DFT results

A Ga atom (bonded to 4 O; 3.60 Å from the defect) at an O vacancy with one H 2.1 Å away (charge -1; as H on metal; the missing O was bonded to 3 Ga; the metals nearest to the vacant site are Ga at 1.7 Å, In at 1.7 Å, Ga at 2.7 Å, Ga at 3.3 Å and Ga at 3.4 Å) in amorphous In-Ga oxide (In:Ga = 1:1) was studied in DFT-r2SCAN (remark: such values missed their lab check; a learned potential made the glass; metals trap two of the electrons, and in HSE06 such forms are almost never as stable as charge +1; includes a lasting rearrangement of the glass), where its quadrupole coupling C_Q of ⁷¹Ga equals 14.2 MHz and its field-gradient asymmetry η equals 0.70.

An O atom (neighbours Zn at 1.89 Å (which has 4 O), Ga at 2.10 Å (5 O), In at 2.19 Å (5 O), In at 2.37 Å (6 O), Zn at 2.50 Å (5 O)) in amorphous oxide with a metal composition of In:Ga:Zn = 2:1:3 (sample 5, generated by quenching, no defect introduced, smeared by 1 eV, energy axis anchored to the peak position measured for ZnO) was studied in LAK with a full core hole on r2SCAN geometries (remark: such values missed their lab check; a learned potential made the glass), where its onset of the O K-edge absorption (where the cross-section reaches 0.25 Mb) equals 531.60 eV, its centroid of the O K-edge absorption (over 528 to 548 eV) equals 538.43 eV, its peak energy of the O K-edge absorption (1st of 2 peaks) equals 533.3 eV and its peak energy of the O K-edge absorption (2nd of 2 peaks) equals 539.7 eV.

Within DFT-HSE06, the point defect Y(Zn) in tetragonal ZnMgSe2 [P-4m2] (ordered compound, μi set to the pure elements) (remark: a hybrid suits this metal reservoir poorly; not checked against measurements) is found to have a formation energy with Fermi level in mid gap of -2.02 eV, a most stable charge with Fermi level in mid gap of 1 e and a formation energy with Fermi level at valence band top (charge +1) of -3.50 eV.

C6H6(ads) on O-precovered Mo(321) with an O areal density of 16.2 × 10^14 cm⁻² (supercell area of 1.11 nm²) was studied in optB88-vdW//rev-vdW-DF2 (remark: the same calculation in rev-vdW-DF2 missed its lab check on clean surfaces; it binds differently on the clean surface), where its change in adsorption energy from the clean surface (positive if weaker) equals 1.45 eV.

Within DFT-r2SCAN, an O atom (bonded to 1 Ga and 2 Zn; 2.80 Å from the defect) at an O vacancy holding two H (charge +2; as one H on metal and a hydroxyl; the missing O was bonded to 2 Ga and 1 Zn; nearest metals Ga at 1.8 Å, Zn at 2.2 Å, Ga at 2.9 Å, Zn at 3.1 Å and Ga at 3.2 Å) in non-crystalline Ga-Zn oxide of metal composition Ga:Zn = 1:1 (remark: such values missed their lab check; a learned potential made the glass) is found to have a quadrupole coupling C_Q of ¹⁷O of 4.72 MHz and a field-gradient asymmetry η of 0.69.

A nearest-neighbor H(i)–P(C) pair in 4H-SiC [P63mc] (h configuration on the C sublattice, M(q = +2) = 0 μ_B, M(q = +1) = 1 μ_B, with the q = +2 state metastable) was studied in DFT-HSE06 (remark: one charge is never the lowest (negative U); the pair isn't bound at some charges; one vibration describes it poorly; from an extrapolated curve; such barriers missed their lab check, and real ones can be far lower), where its classical capture barrier from the configuration-coordinate curves (electron capture at charge +2) equals 0.01 eV, its Marcus capture barrier (electron capture at charge +2) equals 0.00 eV and its Marcus capture barrier (hole capture at charge +1) equals 0.00 eV.

The reaction Si-O + HBr → Si-Br + H-O of one molecule with one Si-O bond in H-free amorphous silicon oxycarbide with 9 at.% C (Si42C10O64 model) (for one 1.67 Å Si–O bond selected for low product energy, attacked Si coordinated by 4 O, leaving O by 2 Si, Si–O–Si angle 133°) was studied in PBE0-D3(BJ) on r2SCAN+rVV10 geometries (remark: the same calculation in r2SCAN+rVV10 missed its lab check on reaction energies; the glass is a bond-switching model), where its reaction energy (from the free gas and the empty glass, negative if favourable) equals -1.24 eV.

HCOOH on CO-precovered Ru(10-15) (8.9 CO/nm²) (supercell area of 1.35 nm²) was studied in rev-vdW-DF2 (remark: the layer rearranges into a higher form than its reference, and a lower one may exist; the search may have missed a lower arrangement of the layer), where its shortest bond from adsorbate O to surface Ru equals 2.18 Å, its longest O-C bond length within the adsorbate equals 1.30 Å, its C-H bond length within the adsorbate equals 1.10 Å and its O-H bond length within the adsorbate equals 1.00 Å.

Within DFT-HSE06, a nearest-neighbor N(O)–N(O) pair in cubic MgO [Fm-3m] (charge -1, spin 1/2, about D2h symmetry, nucleus: Mg with 2 N at 2.09 to 2.10 Å and 4 O at 2.11 to 2.16 Å, 2.09 Å from the atom with the most spin, mean of 2 alike) (remark: the isotropic part lacks core polarization) is found to have a principal ²⁵Mg hyperfine value (smallest in size) of 8.77 MHz, a principal ²⁵Mg hyperfine value (middle in size) of 11.2 MHz and a principal ²⁵Mg hyperfine value (largest in size) of 11.2 MHz.

Within DFT-HSE06, a nearest-neighbor N(O)–Hf(Si) pair in α-quartz SiO2 [P3221] (most favourable atomic arrangement for each defect charge) (remark: the pair may not be bound; the supercell may bias an open shell's anisotropy; not checked against measurements) is found to have a transition level above the valence band top at a hydrostatic volume change of -1.5% (+1/0) of 1.705 eV, a transition level above the valence band top at a hydrostatic volume change of +1.5% (+1/0) of 1.609 eV, a transition level above the valence band top at -2% biaxial strain in the (001) plane (+1/0) of 1.771 eV, a transition level above the valence band top at +2% biaxial strain in the (001) plane (+1/0) of 1.504 eV, a transition level above the valence band top at -1% strain under uniaxial stress along [100] in the most favourable orientation (+1/0) of 1.725 eV and a transition level above the valence band top at +1% strain under uniaxial stress along [100] in the most favourable orientation (+1/0) of 1.667 eV.

Within DFT-r2SCAN, an O atom (bonded to 2 Ga and 1 Zn; 3.67 Å from the defect) at interstitial H (charge +1; as a hydroxyl; nearest metals Ga at 2.4 Å, Zn at 2.5 Å, Ga at 2.8 Å, Zn at 2.9 Å and Ga at 3.1 Å) in amorphous In-Ga-Zn oxide (In:Ga:Zn = 3:2:1) (remark: such values missed their lab check; a learned potential made the glass) is found to have a quadrupole coupling C_Q of ¹⁷O of 5.49 MHz and a field-gradient asymmetry η of 0.53.

water-induced rupture of the Ge–Ge bond in the model germanium cluster GeH(OH)2-GeH3 with the aid of NH3 in aqueous medium (associative pathway, 3 additional explicit waters, etchant concentration 1 mol/L) was studied in ωB97M-V/C-PCM//B3LYP-D4 (remark: this method missed its lab check; in ωB97M-V/SMD it lies below a neighboring minimum, so is no barrier from that side), where its Gibbs energy of the first transition state relative to the separated reactants (Ge-O forms and H transfer, 25 °C) equals 57.6 kJ/mol.

The reaction Me* → CH2* + H* (ligand's decomposition on a metal; following CH4 → Me* + H) on bare Cu(111) (0.88 nm² cell) was studied in rev-vdW-DF2//r2SCAN+rVV10, where its activation barrier equals 1.36 eV and its reverse barrier equals 0.50 eV.

Within HSE06 ΔSCF on r2SCAN+rVV10 geometries, a surface Si atom (bonded to O, Si and Ge, and to C of the adsorbate; 1.5 Å below the adsorbate-free surface's top heavy atom) beside reacted hexafluorobutadiene (inserted into a surface Ge-Si bond) on Si0.5Ge0.5(100) with Si–OH and Ge–H on every dimer, alternating sides along the dimer row (adsorbed at a surface density of 0.82 × 10¹⁴ per cm²) (remark: its lab check passed, but had no case like this; one random arrangement of the alloy; other products may be lower) is found to have a core-level Si 2p3/2 binding energy (from the vacuum level of the adsorbate-free surface, calibrated to one measured line) of 105.05 eV and a core-level Si 2p3/2 binding-energy shift (relative to the substrate's own line) of 1.31 eV.

Within r2SCAN-D4//ωB97X-D3(BJ), the gas-phase dissociative ionization e⁻ + AsH(NEt2)2 → AsH(NEt2)⁺ + NEt2 + 2 e⁻ (remark: not checked against measurements) is found to have a thermochemical threshold energy at 0 K of 8.52 eV.

Within LAK on r2SCAN geometries, an O atom (bonded to 1 In, 1 Ga and 1 Zn at 1.83 to 2.18 Å) in amorphous oxide with a metal composition of In:Ga:Zn = 2:3:1 (quenched sample no. 6, free of defects) (remark: such values missed their lab check; a learned potential made the glass) is found to have a quadrupole coupling C_Q of ¹⁷O of 5.48 MHz.